Calculated properties

| crystal | case | functional | remark | isotropic ⁶⁷Zn hyperfine coupling [MHz] | principal ⁶⁷Zn hyperfine value (smallest in size) [MHz] | principal ⁶⁷Zn hyperfine value (middle in size) [MHz] | principal ⁶⁷Zn hyperfine value (largest in size) [MHz] |
|---|---|---|---|---|---|---|---|
| reduced-density amorphous InGaZnO4 (ρ = 4.75 g cm⁻³) | Zn atom (neighbours O at 1.91, 1.96, 1.99 and 2.05 Å; nearest metal Ga at 3.03 Å; 5.43 Å from the defect) at an O vacancy (charge +1; the missing O was bonded to 2 In and 1 Zn; nearest metals In at 2.1 Å, Zn at 2.5 Å, In at 2.5 Å, Ga at 3.1 Å and Ga at 3.6 Å) | LAK on r2SCAN geometries | not checked against measurements; a learned potential made the glass; the isotropic part lacks core polarization; this form is never the stable one in HSE06 | 11.3 | 10.5 | 10.8 | 12.7 |